First-principles data

Crystal; Space group; Functional; Remark; Result
Cs2ZrBr5Cl; I4mm, no. 107; PET-OMAD-S (machine-learned potential); -; "C44 7.31 GPa; Poisson's ratio (Voigt–Reuss–Hill average) 0.271; speed of sound (longitudinal, polycrystalline) 2.093 km s⁻¹; aggregate shear-wave velocity V_S 1.174 km s⁻¹; Debye temperature derived from elastic moduli 119.7 K"
MoMnAs; P4/nmm, no. 129; PET-OMat-S (machine-learned potential); not the ground state; enthalpy of formation -0.05 eV atom⁻¹
TiTaS2Se2; C2/m, no. 12; r2SCAN+D3(BJ); -; enthalpy of formation -1.27 eV atom⁻¹
PtO2F; C222_1, no. 20; optB86b-vdW; -; DOS within ~0.2 eV of E_F 0.736 states/eV per atom
Pt3Cu4; R3m; DFT-PBEsol; -; enthalpy of formation -0.07 eV atom⁻¹
La3Mg4Y; P4/mmm, no. 123; PBEsol+SOC; doubtful; DOS within ~0.2 eV of E_F 1.018 states/eV per atom
Pd2PtC2; C2; PET-OMat-S (machine-learned potential); -; V/N 12.7 Å³/atom
SrRu2Ga2; I4/mmm, no. 139; TM; -; V/N 18.8 Å³/atom